Computed values

m-hafnium dioxide, Pb incorporated on the Hf sublattice (Pb_Hf), net charge -2 e by r²SCAN → Bader charge on a single O atom at 2.2 Å from the defect centre -1.27 e, Bader charge on a single O atom at 2.3 Å from the defect centre -1.26 e, O Bader charge averaged over 2 atoms located 2.4 Å from the center of the defect -1.29 e, O Bader charge averaged over 3 atoms located 2.5 Å from the center of the defect -1.33 e, Bader charge on a single Hf atom at 3.3 Å from the defect centre 2.62 e, Hf Bader charge averaged over 5 atoms located 3.5 Å from the center of the defect 2.64 e
amorphous InGaZnO₄ with 6.9 OH groups/nm², O atom (in HMoO3; bonded to Mo; accepting an H bond from O) of the adsorbed product of the step O-MoO2Cl* + H2O → O-MoO2(OH)* + HCl (earlier: MoO2Cl2 binds at O-H and loses Cl as HCl), adsorption density 0.86 nm⁻² by r²SCAN on r²SCAN+rVV10 geometries (remark: one small patch, and a learned potential made the glass; the surface is metastable, as it has a lower form; the product may have lower forms) → ground-state QTAIM charge of O -0.88 e, Bader charge on core-ionised O, counting the hole's positive charge -0.55 e, Bader electrons gained by the adsorbate upon core-hole creation (overestimates the charge transfer) 0.35
monoclinic ZrO2 (P21/c), Ir on Zr's site, charge -1, atom: O with 1 Ir at 2.02 Å and 2 Zr at 2.04 to 2.09 Å, 2.0 Å from the defect by r²SCAN → O Bader charge q (ground state) -1.17 e, defect-induced change in the Bader charge on oxygen 0.13 e
ordered Hf₀.₅Zr₀.₅O₂ (Pc), W incorporated on the Hf sublattice (W_Hf), polar orthorhombic phase, alternating Hf/Zr (001) layers, charge state +2 by r²SCAN → Bader charge on a single O atom at 1.8 Å from the defect centre -1.13 e, O Bader charge averaged over 4 atoms located 2.0 Å from the center of the defect -1.24 e, O Bader charge averaged over 2 atoms located 2.2 Å from the center of the defect -1.29 e, Bader charge on a single O atom at 3.3 Å from the defect centre -1.31 e, Bader charge on a single O atom at 3.4 Å from the defect centre -1.31 e, Zr Bader charge averaged over 2 atoms located 3.4 Å from the center of the defect 2.67 e
α-quartz germanium oxide, H interstitial (Hᵢ), net charge +1 e by r²SCAN → Bader charge on a single O atom at 1.0 Å from the defect centre -1.30 e, Bader charge on a single O atom at 2.0 Å from the defect centre -1.27 e, Ge Bader charge averaged over 2 atoms located 2.4 Å from the center of the defect 2.50 e, Bader charge on a single O atom at 2.6 Å from the defect centre -1.25 e, Bader charge on a single O atom at 2.7 Å from the defect centre -1.25 e, Bader charge on a single O atom at 2.8 Å from the defect centre -1.26 e
gaseous tris(tert-butoxy)(hydroxy)silane (Si(OH)(OtBu)3), O atom (bonded to C and Si; one of 3 alike), isolated molecule by r²SCAN on r²SCAN+rVV10 geometries → ground-state QTAIM charge of O -1.40 e, Bader charge on core-ionised O, counting the hole's positive charge -0.79 e
sapphire (alumina), bismuth on the aluminum site, charge +2, atom: O with 3 Al at 1.87 to 2.05 Å and 1 Bi at 2.01 Å, 2.0 Å from the defect by r²SCAN → O Bader charge q (ground state) -1.41 e, defect-induced change in the Bader charge on oxygen 0.26 e
α-cristobalite SiO₂ (101) with silanol number αOH = 4.9 nm⁻² (single silanols), O atom (in C6H19AlHfN3O2; bonded to Al and Hf) of the adsorbed product of the step Al-O-H* + Hf(NMe2)4 → Al-O-Hf(NMe2)3* + HNMe2 (earlier: AlMe3 monomer binds at O-H and loses Me as CH4, then H2O replaces the grafted group's Me with OH, releasing CH4 (twice)), adsorption density 0.61 nm⁻² by r²SCAN on r²SCAN+rVV10 geometries (remark: the product may have lower forms) → ground-state QTAIM charge of O -1.43 e, Bader charge on core-ionised O, counting the hole's positive charge -0.81 e, Bader electrons gained by the adsorbate upon core-hole creation (overestimates the charge transfer) 0.10
monoclinic gallia, Cd incorporated on the Ga sublattice (Cd_Ga), charge -1, on the Ga site with 6 O at 1.94 to 2.07 Å, atom: O with 2 Ga at 1.80 Å and 1 Cd at 2.14 Å, 2.1 Å from the defect by r²SCAN → O Bader charge q (ground state) -1.29 e, defect-induced change in the Bader charge on oxygen 0.01 e
bare Ir(111), O atom (bonded to C, and to Ir of the surface) of intact adsorbed CoCp(CO)2, coverage 0.98 per nm² by r²SCAN on r²SCAN+rVV10 geometries (remark: partly dissociated, with a bond stretched by over 18%; at best metastable, as a reacted form is lower) → ground-state QTAIM charge of O -1.10 e, Bader charge on core-ionised O, counting the hole's positive charge -0.75 e, Bader electrons gained by the adsorbate upon core-hole creation (overestimates the charge transfer) 0.85
additional O atom in a-W₂N, in one cell, at the highest saddle of the easiest endless path, with nearby atoms W 1.92, W 1.94, W 2.19, W 2.23 Å away by r²SCAN (remark: a learned potential made the glass) → Bader charge QB of oxygen -1.23 e, approx. partial volume V_O 10.6 Å^3, largest displacement magnitude among host atoms (on W) 0.49 angstrom
clean RuAl(110), O atom (bonded to N) of intact adsorbed NO, adsorption density 1.00 nm⁻² by r²SCAN on r²SCAN+rVV10 geometries (remark: at best metastable, as a reacted form is lower) → ground-state QTAIM charge of O -0.48 e, Bader charge on core-ionised O, counting the hole's positive charge -0.43 e, Bader electrons gained by the adsorbate upon core-hole creation (overestimates the charge transfer) 1.02
amorphous SiO2 between Mo(110) electrodes with 1.8 more O per nm², O atom (bonded to 1 Si at 1.66 Å and 2 Mo at 2.11 to 2.29 Å; 1.7 Å into the amorphous SiO2 from the electrode's outer plane) in a stack by r²SCAN (remark: one small model of the interface; the stack has a lower, rebuilt form) → ground-state QTAIM charge of O -1.45 e, electron gain on the core-hole atom in bands within about 1 eV of the Fermi level -0.03
pristine W(110), O atom (bonded to 3 W of the surface) of the adsorbed product of the step MoO2Cl2 → MoOCl2* + O*, adsorption density 0.88 nm⁻² by r²SCAN on r²SCAN+rVV10 geometries (remark: the product may have lower forms) → ground-state QTAIM charge of O -1.15 e, Bader charge on core-ionised O, counting the hole's positive charge -0.78 e, Bader electrons gained by the adsorbate upon core-hole creation (overestimates the charge transfer) 0.67
titanium monosilicide (Pnma), O interstitial migration, rate-limiting transition state for 3D diffusion, O with 1 Si and 2 Ti neighbors by r²SCAN → QTAIM atomic charge q(O) -1.58 e, O Bader volume 10.4 Å^3
GaAs(110), with one OH on each top Ga and one H on each top As, O atom (in ClMoO2; bonded to Mo; one of 2 alike) of the adsorbed product of the step O-H* + MoO2Cl2 → O-MoO2Cl* + HCl, coverage 0.74 per nm² by r²SCAN on r²SCAN+rVV10 geometries (remark: the surface is metastable, as it has a lower form; the product may have lower forms; less sure, as electrons probably drifted into a level that the hole pulls down) → Bader charge on core-ionised O, counting the hole's positive charge -0.57 e, Bader electrons gained by the adsorbate upon core-hole creation (overestimates the charge transfer) 0.35
Si(100)-p(2×2) (clean, buckled dimers), O atom (bonded to C, and to Si of the surface) of intact adsorbed acetone, adsorption density 0.85 nm⁻² by r²SCAN on r²SCAN+rVV10 geometries → ground-state QTAIM charge of O -1.33 e, Bader charge on core-ionised O, counting the hole's positive charge -0.79 e, Bader electrons gained by the adsorbate upon core-hole creation (overestimates the charge transfer) 0.34
wurtzite zinc(II) oxide, Pb incorporated on the Zn sublattice (Pb_Zn), charge 0, atom: O with 3 Zn at 1.96 Å and 1 Pb at 2.35 Å, 2.4 Å from the defect by r²SCAN → O Bader charge q (ground state) -1.27 e, defect-induced change in the Bader charge on oxygen 0.00 e
pristine Mo(110), O atom (in CO; bonded to C, and to Mo of the surface) of reacted CO2 (split into O (on Mo) and CO (on Mo)), adsorption density 0.89 nm⁻² by r²SCAN on r²SCAN+rVV10 geometries (remark: other products may be lower) → ground-state QTAIM charge of O -1.17 e, Bader charge on core-ionised O, counting the hole's positive charge -0.77 e, Bader electrons gained by the adsorbate upon core-hole creation (overestimates the charge transfer) 0.90
pristine Rh(111), O atom (in C4MoO4; bonded to C and Mo) of reacted Mo(CO)6 (split into C4MoO4 (on Rh) and 2 × CO (on Rh)), adsorption density 1.01 nm⁻² by r²SCAN on r²SCAN+rVV10 geometries (remark: other products may be lower) → ground-state QTAIM charge of O -1.15 e, Bader charge on core-ionised O, counting the hole's positive charge -0.75 e, Bader electrons gained by the adsorbate upon core-hole creation (overestimates the charge transfer) 0.98
cubic yttrium(III) oxide, vacancy-vacancy pair (Vac_Y–Vac_O), charge state -1, at the Y site coordinated by 6 O at 2.25–2.33 Å by r²SCAN → O Bader charge averaged over 2 atoms located 2.6 Å from the center of the defect -1.43 e, Bader charge on a single Y atom at 2.9 Å from the defect centre 2.14 e, Bader charge on a single O atom at 3.0 Å from the defect centre -1.42 e, Bader charge on a single O atom at 3.2 Å from the defect centre -1.42 e, Bader charge on a single Y atom at 3.2 Å from the defect centre 2.16 e, Bader charge on a single Y atom at 3.3 Å from the defect centre 2.16 e
sinoite (disilicon dinitride oxide), Sb incorporated on the Si sublattice (Sb_Si), net charge +1 e by r²SCAN → Bader charge on a single O atom at 1.9 Å from the defect centre -1.40 e, N Bader charge averaged over 3 atoms located 1.9 Å from the center of the defect -2.00 e, Si Bader charge averaged over 5 atoms located 3.1 Å from the center of the defect 3.13 e, N Bader charge averaged over 2 atoms located 3.2 Å from the center of the defect -2.31 e, Bader charge on a single Si atom at 3.2 Å from the defect centre 3.13 e, Bader charge on a single Si atom at 3.3 Å from the defect centre 3.12 e
monoclinic HfO₂(001) film with Ti₃AlC(001) top and bottom electrodes, O atom (bonded to 3 Hf at 2.06 to 2.11 Å; 4.9 Å into the monoclinic HfO2(001) from the electrode's outer plane) in a stack by r²SCAN (remark: one small model of the interface; the stack's own moments are left out) → ground-state QTAIM charge of O -1.36 e, electron gain on the core-hole atom in bands within about 1 eV of the Fermi level 0.00